Calculated properties

Q: What does rVV10 give for Hf₂SSe₃ in P2/m, no. 10?
A: The lowest zone-centre optic mode frequency (negative when imaginary) is 36.67 cm-1.

Task: estimate the SevenNet-l3i5 (machine-learned potential) result for V₈Mo₄Cr in C2/m, no. 12.
Answer: lowest zone-centre optic mode frequency (negative when imaginary) 73.23 cm-1

Q: What does PET-OMat-S (machine-learned potential) give for WRu₁₂ in Im3̄, no. 204?
A: The lowest zone-centre optic mode frequency (negative when imaginary) is 109.1 cm-1.

Task: estimate the DFT-r2SCAN result for SrLaCo in Cmcm, no. 63.
Answer: lowest zone-centre optic mode frequency (negative when imaginary) 30.49 cm-1

Task: estimate the DFT-PBEsol result for TaCo₅ in Cmmm, no. 65.
Answer: lowest zone-centre optic mode frequency (negative when imaginary) 134.7 cm-1

Q: What does SevenNet-0 (machine-learned potential) give for Mo₃N₂ in R3̄m, no. 166?
A: The lowest zone-centre optic mode frequency (negative when imaginary) is 67.71 cm-1.

Q: What does PET-OMat-S (machine-learned potential) give for NbNi₃ in P6₃/mmc, no. 194?
A: The lowest zone-centre optic mode frequency (negative when imaginary) is 123.4 cm-1.

Task: estimate the PET-OMAD-S (machine-learned potential) result for Nb₂Mo₃ in P4/mmm, no. 123.
Answer: lowest zone-centre optic mode frequency (negative when imaginary) 50.14 cm-1

Task: estimate the DFT-PBEsol result for Nb₂MnSi₂ in P4/mbm, no. 127 (remark: not the ground state).
Answer: lowest zone-centre optic mode frequency (negative when imaginary) 125.6 cm-1

Task: estimate the MACE-MPA-0 (machine-learned potential) result for HfNb₂VC₄ in I4/mmm, no. 139.
Answer: lowest zone-centre optic mode frequency (negative when imaginary) 155.7 cm-1

Q: What does PET-OMat-S (machine-learned potential) give for PtPd3Te8 in P-3m1?
A: The lowest zone-centre optic mode frequency (negative when imaginary) is 23.38 cm-1.

Q: What does DFT-r2SCAN give for Co₂Pt₂Ni₃ in C2/m, no. 12?
A: The lowest zone-centre optic mode frequency (negative when imaginary) is 102.4 cm-1.